{"compound": "the reaction CH3N(C)CH2CH(CH3)O* + O* → CH3N(C)CH2CH(CH2)O* + OH* on Ni(111)", "method": "optB88-vdW//rev-vdW-DF2", "remark": "not checked against measurements", "ΔrE for separately adsorbed species [eV]": 0.84}
{"compound": "elementary step *IrCl(CO)3 + *SiH3 → *Ir(CO)3 + *SiH3Cl on the Ir(111) surface", "method": "rev-vdW-DF2", "remark": "this method puts whole depositions too far uphill", "ΔrE for separately adsorbed species [eV]": 0.70}
{"compound": "CNH2(ads) → NH2(ads) + C(ads) on Al-terminated RuAl(100)", "method": "rev-vdW-DF2", "remark": "not checked against measurements", "ΔrE for separately adsorbed species [eV]": -0.78}
{"compound": "surface reaction Si3H8* + Cl* → SiH3SiH2SiH2* + HCl* on the Si-terminated TaSi2(10-12) surface", "method": "optB88-vdW//rev-vdW-DF2", "remark": "not checked against measurements", "ΔrE for separately adsorbed species [eV]": 0.57}
{"compound": "W(110) with 3.5×10¹⁴ cm⁻² F adsorbed on the terrace", "system": "etch step *WOF2 + *F → WOF3(g) (the W is an adatom, and takes F from the terrace), surface area of 1.13 nm² per cell", "method": "rev-vdW-DF2//r2SCAN+rVV10", "remark": "not checked against measurements; the open-shell product is less sure", "energy of reaction with the products at infinite separation [eV]": 4.48, "product desorption energy [eV]": 4.54, "desorption energy of the gas-phase product from its most stable adsorbed configuration found [eV]": 4.68}
{"compound": "a-SiO2 with an OH site density of 4.1 sites/nm²", "system": "reaction [C2H3O2]* + MoOF4 → F* + [C2H3O2]MoOF3 at a full inhibitor layer of acetic acid (bound by AcOH + OH* → C2H3O2* + H2O; 3.4 per nm²), less one molecule per cell,, A = 1.45 nm² per cell", "method": "HSE06-D3(BJ)//r2SCAN+rVV10", "remark": "not checked against measurements; one patch of a glass that a learned potential made; the slab has a lower form", "E(adsorbed products) − E(separated reactants) [eV]": -0.94, "ΔEr for non-interacting reactants going to non-interacting products [eV]": -0.15}
{"compound": "clean Mo(110)", "system": "reaction [C5H7O2]* + MoOF4 → F* + [C5H7O2]MoOF3* at a full inhibitor layer of acetylacetone (enol) (bound by Hacac → C5H7O2* + ½ H2; 3.3 per nm²), A = 1.54 nm² per cell", "method": "r2SCAN+rVV10", "remark": "not checked against measurements", "E(adsorbed products) − E(separated reactants) [eV]": -0.87}
{"compound": "surface reaction CH2C_ads → CH2_ads + C_ads over Cu(111)", "method": "optB88-vdW//rev-vdW-DF2", "remark": "not checked against measurements", "ΔrE for separately adsorbed species [eV]": 2.44}
{"compound": "TiN(100) (clean surface)", "system": "reaction MoO2Cl2 → MoO2Cl* + Cl* at a full inhibitor layer of diethyl sulfide (bound by Et2S → C2H5S* + C2H5*; 2.2 per nm²), A = 1.78 nm² per cell", "method": "rev-vdW-DF2//r2SCAN+rVV10", "remark": "not checked against measurements", "E(adsorbed products) − E(separated reactants) [eV]": -2.71}
{"compound": "CH2C(ads) → CH2(ads) + C(ads) on Si-terminated NiSi2(111)", "method": "optB88-vdW//rev-vdW-DF2", "remark": "not checked against measurements", "ΔrE for separately adsorbed species [eV]": 1.37}
{"compound": "the reaction MoOBr2* → MoBr2* + O* on Si-terminated Mo3Si(110)", "method": "rev-vdW-DF2", "remark": "this method puts whole depositions too far uphill", "ΔrE for separately adsorbed species [eV]": 0.14}
{"compound": "amorphous-phase Al2SiO5", "system": "reaction Si-O + NH3 → Si-NH2 + H-O of one molecule with one Si-O bond, at a representative 1.66 Å Si–O bond, with the attacked Si coordinated by 4 O, and the leaving O by 1 Si and 2 Al at 106° and 116° to that bond", "method": "rev-vdW-DF2 on r2SCAN+rVV10 geometries", "remark": "the same calculation in r2SCAN+rVV10 missed its lab check on reaction energies; a learned potential made the glass; other bonds change too; the search is unsure in glasses with a metal; the attacked bond doesn't fully break", "reaction energy relative to the gas-phase molecule and the pristine glass (negative = exothermic) [eV]": 1.39}
{"compound": "the reaction Al(CH3)* + H* → Al* + CH4* on Al-terminated Al3Ta(110)", "method": "rev-vdW-DF2", "remark": "this method puts whole depositions too far uphill", "ΔrE for separately adsorbed species [eV]": -0.59}
{"compound": "porous organosilicate glass (SiCOH) with two methyl groups to three Si (modelled as Si27C18O45H54)", "system": "reaction Si-O + H2 → Si-H + H-O of one molecule with one Si-O bond, at one 1.64 Å bond picked for a low transition state and for a low product, with the attacked Si bonded to 3 O and 1 C, and the leaving O to 2 Si at an angle of 128° to the bond", "method": "r2SCAN on r2SCAN+rVV10 geometries", "remark": "the same calculation in r2SCAN+rVV10 missed its lab check on reaction energies; the glass is a bond-switching model", "reaction energy relative to the gas-phase molecule and the pristine glass (negative = exothermic) [eV]": 0.94}
{"compound": "C2H5_ads → CH3CH_ads + H_ads on aluminum-terminated Al3Ti(110)", "method": "RPBE//rev-vdW-DF2", "remark": "not checked against measurements", "ΔrE for separately adsorbed species [eV]": 0.58}
{"compound": "the reaction Ru(tmm)* → Ru(CH2C(CH)CH2)* + H* on Ru(0001)", "system": "tmm: trimethylenemethane", "method": "RPBE//rev-vdW-DF2", "remark": "this method puts whole depositions too far uphill", "ΔrE for separately adsorbed species [eV]": -0.40}
{"compound": "fluorinated beta-Ga2O3(010), 11.6 F/nm²", "system": "ligand transfer F* + AlCl(CH3)2 → Cl* + AlF(CH3)2, which hands Cl to a top Ga atom (originally bonded to 3 F and 2 O; already with 2 Cl in place of as many F), surface area of 1.37 nm² per cell", "method": "RPBE//r2SCAN+rVV10", "remark": "not checked against measurements; other bonds change too; the surface is metastable, as it has a lower form", "energy of the adsorbed products relative to the separated reactants, before desorption [eV]": -0.25}
{"compound": "otherwise H-covered Si(001)-2×1, strained by −3.0% in its plane", "system": "reaction Cl* + H* → HCl(g) (recombinative desorption; both atoms leave one Si atom) with both atoms from the first of two neighbouring top atoms that aren't dimerised (SiH-Cl and SiH-H), 2.22 nm² cell", "method": "rev-vdW-DF2//r2SCAN+rVV10", "remark": "not checked against measurements", "overall reaction energy, products separated [eV]": 2.11, "energy of reaction to the adsorbed products (desorption not included) [eV]": 1.85, "desorption energy of the gaseous product [eV]": 0.26}
{"compound": "clean Si(001)-2×1", "system": "reaction GeH4(g) → GeH3* + H* (dissociative adsorption) at neighbouring atoms of two dimers in one row (bare Ge and bare Ge), 2.36 nm² cell", "method": "HSE06-D3(BJ)//r2SCAN+rVV10", "remark": "not checked against measurements; a state with two lone dangling bonds may have a lower, spin-polarized form", "ΔE_rxn from the separated reactants to the product [eV]": -1.68}
{"compound": "a-Si3N4 with 4.3 NH2 and 4.3 NH groups per nm² after chemisorption of Mo(cht)(CO)3 as Mo(cht)(CO)2* with loss of CO", "system": "reaction Mo(cht)(CO)2* + H2 → Mo(cht)(CO)2(H2) (which leaves the surface), A = 1.16 nm² per cell", "method": "ωB97M-V//r2SCAN+rVV10", "remark": "not checked against measurements; its edge-sharing tetrahedra may be unusually reactive; one patch of a glass that a learned potential made; the slab has a lower form", "E(adsorbed products) − E(separated reactants) [eV]": 0.42, "ΔEr for non-interacting reactants going to non-interacting products [eV]": 1.11, "desorption energy of the gaseous by-product [eV]": 0.69}
{"compound": "reaction Hf(N(CH3)2)N* → Hf(N(CH3)2)* + N* on Hf/N-terminated HfN(100)", "method": "optB88-vdW//rev-vdW-DF2", "remark": "this method puts whole depositions too far uphill; the program warned about an electronic state", "ΔrE for separately adsorbed species [eV]": 2.71}
{"compound": "elementary step CHNH* → CNH* + H* at the Al/Co-terminated (110) surface of CoAl", "method": "r2SCAN+rVV10//rev-vdW-DF2", "remark": "not checked against measurements; the slab's lower magnetic state isn't used", "ΔrE for separately adsorbed species [eV]": -0.09}
{"compound": "Cu2O(100) with a bridging OH density of 5.6 nm⁻², as a model of the native oxide on Cu", "system": "reaction [C2H3O2]* + Ru(EtCp)2 → EtCp* + [C2H3O2]Ru(EtCp)* (Ru(EtCp)2 = bis(ethylcyclopentadienyl)ruthenium) at a full inhibitor layer of acetic acid (bound by AcOH + OH* → C2H3O2* + H2O; 5.6 per nm²), A = 1.43 nm² per cell", "method": "rev-vdW-DF2//r2SCAN+rVV10", "remark": "not checked against measurements; a surface atom is drawn up, over an unknown barrier", "E(adsorbed products) − E(separated reactants) [eV]": 3.74}
{"compound": "reaction Rh(EtCp)(chd)* + O* → Rh(cyclo[C(CHCH3)CHCHCHCH])(chd)* + OH* on Rh(111)", "system": "chd: 1,3-cyclohexadiene", "method": "RPBE//rev-vdW-DF2", "remark": "this method puts whole depositions too far uphill", "ΔrE for separately adsorbed species [eV]": -0.57}